First-principles data

- gaseous WCpH2, name: (cyclopentadienyl)dihydridotungsten: binary-encounter-Bethe (BEB) theory on G0W0 levels//ωB97X-D3(BJ) (remark: not checked against measurements; a ground state's spin is unsure) peak total electron-impact ionization cross section 18.9 Å², electron energy at the peak of the ionization cross section 67 eV
- Ta-doped InGaZnO$_4$ (R3m, 11.1% of Zn sites substituted, 1.4×10²¹ cm⁻³), crystalline, Ga and Zn in distinct layers, ordered neutral dopants, lattice constants fixed at pristine r2SCAN values, dopant site symmetry m, SOC neglected: HSE06 on r2SCAN geometries (remark: this method missed its lab check; another form is close in energy, and other methods may prefer it) rise of the absorption edge (undoped host with as many electrons in rigid bands) 1.902 eV, optical effective mass (undoped host with as many electrons in rigid bands) 0.619 m_e, unscreened plasma energy (undoped host with as many electrons in rigid bands) 2.46 eV
- CH$_3$O* → HCHO* + H* on θ-CuAl$_2$(101) (Al/Cu-terminated): RPBE//rev-vdW-DF2 activation barrier from the adsorbed reactant 1.76 eV
- c-silicon, Bi substitutional (BiSi), net charge 0, spin state S = 1/2, defect symmetry ~Td: HSE (remark: the cell is far too small for this state) net spin on all the Bi atoms 0.01 electrons, net spin on all the Si atoms 0.99 electrons
- monoclinic hafnium oxide, vacancy–S complex (VO–SO), O sites: CN = 3 to Hf, d$_{avg}$ = 2.08 Å, and CN = 3 to Hf, d$_{avg}$ = 2.08 Å, M = 1 μB (q = +3), 0 μB (q = +2), metastable at q = +2: DD-r2SCAN (remark: it has rearranged away from the named sites; one charge is never the lowest (negative U); such values missed their lab check) relaxation energy (charge +3, from the geometry of charge +2) 1.06 eV, Huang Rhys factor (charge +3, from the geometry of charge +2) 30, effective phonon energy (charge +3, along the +3/+2 configuration coordinate) 29 meV, relaxation energy (charge +2, from the geometry of charge +3) 1.32 eV, Huang Rhys factor (charge +2, from the geometry of charge +3) 37, effective phonon energy (charge +2, along the +3/+2 configuration coordinate) 31 meV
- alpha-alumina, Mg–Ca complex (MgAl–CaAl), lowest-energy configuration for each charge state: HSE (remark: the supercell may bias an open shell's anisotropy; not checked against measurements) slope of the formation energy with tensile biaxial strain in the (001) plane (charge -1, Fermi level at the valence band top) -552 meV/%, slope of the formation energy with tensile strain under uniaxial stress along [100] (charge -1, Fermi level at the valence band top, minimum over orientations) -239 meV/%, slope of the formation energy with tensile strain under uniaxial stress along [100] (charge -1, Fermi level at the valence band top, maximum over orientations) -164 meV/%
- Mo(C$_6$H$_6$)$_2$(ads) on Mo$_5$Si$_3$(110) with Si termination: rev-vdW-DF2 (remark: this method missed its lab check on binding energies) harmonic free energy of adsorption at 10 Pa (200 °C) 0.20 eV, harmonic free energy of adsorption at 10 Pa (300 °C) 0.45 eV, harmonic free energy of adsorption at 10 Pa (400 °C) 0.69 eV
- splitting of surface-bound MoF$_3$ into surface-bound MoF$_2$ and one fluorine adatom on the molybdenum/silicon-terminated (110) face of tetragonal MoSi$_2$: RPBE//rev-vdW-DF2 activation barrier from the adsorbed reactant 0.74 eV
- reaction of the HF$_2$⁻ anion with Ti(OH)$_3$–OTi(OH)$_3$ (model compound for TiO$_2$) that cleaves the Ti–O linkage in water, 1 M etchant, 4 more waters treated explicitly, bond from the metal to the incoming group forms first: LC-ωPBE-D3(BJ)/SMD//B3LYP-D4 (remark: this method missed its lab check; includes the metal's uptake of water; the metal may hold too few waters; forms with a further bridge, which can be much lower, were left out) Gibbs energy of the product complex relative to the separated reactants (25 °C) -25.2 kJ/mol
- anatase titanium dioxide, Cr substituting for Ti (CrTi), charge -1, spin 3/2, about D2d symmetry, nucleus: O with 2 Ti at 1.87 to 1.95 Å and 1 Cr at 1.97 Å, 1.97 Å from the atom with the most spin, mean of 4 alike: HSE net p spin on the atom (in its PAW sphere) -0.002 electrons
- amorphous Ga-Zn-O with Ga:Zn = 1:5, Zn atom (bonded to 4 O; 3.72 Å from the defect) at an O vacancy holding one H (charge +1; as H on metal; the missing O was bonded to 2 Ga and 1 Zn; nearest metals Ga at 1.7 Å, Zn at 2.0 Å, Ga at 2.9 Å, Zn at 3.1 Å and Ga at 3.4 Å): r²SCAN (remark: not checked against measurements; a learned potential made the glass; without the cell's charged background, about 0.2 eV higher per unit of positive charge; with the core hole its sign may differ) initial-state Zn 1s binding-energy shift (relative to its element's mean in the defect-free film) 0.46 eV, initial-state Zn 1s binding-energy shift (relative to the same atom without the defect) 0.23 eV
- cubic indium oxide, Zn–Sn complex (ZnIn–SnIn), charge +1, spin 1/2, on the In site with 6 O at a mean 2.19 Å and the In site with 6 O at a mean 2.19 Å, about C1 symmetry, nucleus: In with 6 O at 2.15 to 2.27 Å, 2.27 Å from the atom with the most spin: HSE (remark: a lower, rearranged state exists; the isotropic part lacks core polarization) principal ¹¹⁵In hyperfine value (smallest in size) -54.6 MHz, principal ¹¹⁵In hyperfine value (middle in size) -56.6 MHz, principal ¹¹⁵In hyperfine value (largest in size) -61.3 MHz
- tetragonal (P42/nmc) Hf0.5Zr0.5O2 with Ca on 3.12% of the cation sites, compensating vacancies on 1.56% of the O sites and uncompensated vacancies on 1.56% of the O sites, stress-free, one quasi-random Zr16Hf15CaO62 cell: DFT-LDA (remark: the same calculation in r2SCAN+rVV10 missed its lab check; functionals disagree widely) mean static permittivity (at fixed strain) 45.4, lowest principal static permittivity (at fixed strain) 21.3, middle principal static permittivity (at fixed strain) 51.3, highest principal static permittivity (at fixed strain) 63.6
- polar Pca2₁ phase of Hf$_{0.5}$Zr$_{0.5}$O$_2$ with 3.12 cat.% La and H on 1.56% of anion sites, zero stress, single Zr$_{16}$Hf$_{15}$LaO$_{63}$H SQS, single domain, axis 1 ∥ long axis, axis 3 ∥ P (fluorite reference): r²SCAN (remark: not checked against measurements) piezoelectric constant d33 -1.9 pm/V, piezoelectric constant d31 -4.0 pm/V, piezoelectric constant d32 -2.2 pm/V, piezoelectric constant d15 -3.7 pm/V, piezoelectric constant d24 7.1 pm/V, piezoelectric constant d33,f of a clamped film (along c) -3.69 pm/V
- CoFe in Pm-3m, in shear on (112) along [-1-11], other stresses relaxed: GGA-PBEsol strain energy (at 19.2% shear strain) 60.1 meV/atom, strain energy (at 21% shear strain) 67.4 meV/atom
- β-silicon carbide, Cu substituting for Si (CuSi), 3C polytype, charge -1, spin 1, about C3v symmetry, nucleus: C with 4 Si at 1.88 to 1.90 Å, 4.77 Å from the atom with the most spin, mean of 6 alike: r2SCAN on HSE06 geometries net spin on the atom (in its Voronoi cell) 0.032 electrons
- SiO$_2$ (amorphous, free surface OH: 1.4 nm⁻²), etch step (*O)3Si(OH) + HCl(g) → (*O)3SiCl + H2O(g) (HCl replacing OH), Si center with Si-O distances of 1.62, 1.64, 1.64 and 1.66 Å before reaction, 1.62 Å bond cleaved, 1.45 nm² simulation cell: HSE06-D3(BJ)//r2SCAN+rVV10 (remark: r2SCAN+rVV10 missed its lab check on barriers; one patch of a glass that a learned potential made; one site of one small amorphous model; other bonds change too; the surface is metastable, as it has a lower form) activation barrier (from the adsorbed state) 1.29 eV, overall barrier (largest rise from any state to a later one, desorption included) 1.29 eV
- H-covered GaN(000-1), reaction B(C2H5)3(g) + H* → B(C2H5)2* + C2H6(g) (exchange with a surface group; the molecule's C atom bonds to the surface group's H atom, and the rest of the molecule stays on the surface) at a surface N atom, H on three top atoms in four, 1.05 nm² cell: RPBE//r2SCAN+rVV10 (remark: not checked against measurements) activation barrier (from the adsorbed state) 2.69 eV, transition-state energy (relative to the separated reactants) 2.98 eV, reverse barrier (from the adsorbed products) 2.92 eV, overall barrier (largest rise from any state to a later one, desorption included) 2.98 eV
- cubic Sc2O3 in Ia-3, F on O's site next to a vacancy of Sc, charge -2, on the Sc site with 6 O at 2.12 Å: r²SCAN (remark: such values missed their lab check) initial-state O 1s binding-energy shift from the perfect crystal (one atom 3.5 Å from the defect's centre) -1.15 eV
- InGaZnO$_4$ (R3m) doped with hafnium to 4.9×10²⁰ atoms/cm³ (4% of the indium sites), Ga and Zn on distinct layers, neutral supercell dopants, host r2SCAN lattice constants, 3m site symmetry, SOC neglected: LAK on r2SCAN geometries (remark: the same calculation in HSE06 missed its lab check; another form is close in energy, and other methods may prefer it) theoretical change in the band gap on doping (between the host-like band edges) 0.018 eV
- Ag at the Ru(0001)/Ta-terminated WC-type TaN(0001) coincidence interface, solute coverage 1 atom per 1.01 nm², 16:13 coincidence cell, 13.9° rotation, TaN strained 2.2% and 2.2%: RPBE (remark: the same calculation in r2SCAN missed its lab check; an idealized interface, with no sites tried inside the TaN; the conductor would break within itself first) Rice-Wang change in the work of separation per solute atom (negative if embrittling) (solute on the Ru fracture surface) -1.10 eV
- Si–C bond cleavage by aqueous NH$_2$O⁻ in the low-k organosilicate cluster model Si(OSiH$_3$)(OH)$_2$-CH$_3$, 3 additional explicit water molecules, 1 M etchant, associative mechanism: ωB97M-V/SMD//B3LYP-D4 (remark: this method missed its lab check) electronic energy of the reactant complex relative to the separated reactants -88.9 kJ/mol, electronic energy of the first transition state relative to the separated reactants (Si-O forms) -40.3 kJ/mol, electronic energy of the intermediate relative to the separated reactants (adduct) -64.3 kJ/mol, electronic energy of the second transition state relative to the separated reactants (Si-C breaks and H transfer) 69.1 kJ/mol, electronic energy of the product complex relative to the separated reactants -155.3 kJ/mol
- diffusion of the N vacancy along the Σ3 (111)[1-10] symmetric tilt grain boundary in rock-salt TiN: GGA-PBEsol (remark: not checked against measurements) segregation energy from the same defect in bulk TiN (negative if bound) -0.05 eV
- amorphous In-Ga-Zn-O (In:Ga:Zn = 3:2:1), O atom (bonded to 1 In and 3 Zn; 2.93 Å from the defect) at an O vacancy (charge 0; the missing O was bonded to 1 In, 1 Ga and 1 Zn; nearest metals Zn at 2.1 Å, In at 2.3 Å, Ga at 2.5 Å, Ga at 2.6 Å and Zn at 3.2 Å): r²SCAN (remark: not checked against measurements; a learned potential made the glass; with the core hole its sign may differ) initial-state O 1s binding-energy shift (relative to its element's mean in the defect-free film) 0.29 eV, initial-state O 1s binding-energy shift (relative to the same atom without the defect) -0.02 eV